Calculated properties

LAK predicts that tetragonal tin(II) tungstate [I41md] has a N(E) within ~0.4 eV of E_F of 0.504 states/eV per atom.

DFT-PBE predicts that Nb_Mo in cubic TaWMo2 [Fm-3m] (1 in 16) has a N(E) within ~0.4 eV of E_F of 0.490 states/eV per atom.

rev-vdW-DF2 gives Hf3Ti2N5 [R-3m] a N(E) within ~0.4 eV of E_F of 0.342 states/eV per atom.

r²SCAN+D3(BJ)-ATM predicts that O_i^{×} in rhombohedral In2CO [R3m] (28-atom cell) has a N(E) within ~0.4 eV of E_F of 0.169 states/eV per atom.

DFT-PBE predicts that a freestanding sheet of ordered CoI1.5Cl0.5 has a N(E) within ~0.4 eV of E_F of 0.870 states/eV per atom, a spin polarization near the Fermi level of -52.63 %, a largest local spin magnetic moment μ_spin of 2.337 μ_B and an alloy formation energy referenced to the corresponding CoCl2 and CoI2 sheets of 24.89 meV atom⁻¹.

DFT-PBE predicts that a freestanding sheet of Hf2ZrSe5Te (remark: doubtful) has a N(E) within ~0.4 eV of E_F of 0.140 states/eV per atom.

rVV10 predicts that CeMg2Si2-type BaPd2As2 has a N(E) within ~0.4 eV of E_F of 0.566 states/eV per atom.

DFT-PBEsol gives O_i^{×} in trigonal CSi2 [P3m1] (24-atom cell) (remark: doubtful: the cells may differ in a second way, such as a distortion that only some of them made, so their differences needn't come from the stated change) a N(E) within ~0.4 eV of E_F of 0.165 states/eV per atom.

rev-vdW-DF2 gives orthorhombic Ti2CoNiSi8 [Cmmm] a N(E) within ~0.4 eV of E_F of 0.384 states/eV per atom.

DFT-r2SCAN gives O substituting for C (next to 2 Hf, 2 Nb and 2 Ta) in HfTaNb2C4 [Cmmm] (12.5% O) a N(E) within ~0.4 eV of E_F of 0.270 states/eV per atom.

rSCAN gives orthorhombic Hf4NbC3N2 [Imm2] a N(E) within ~0.4 eV of E_F of 0.247 states/eV per atom.

DFT (LDA) predicts that Hf_Ti in hexagonal Ti2Nb3N5 [P-6m2] (16.7% Hf) has a N(E) within ~0.4 eV of E_F of 0.429 states/eV per atom.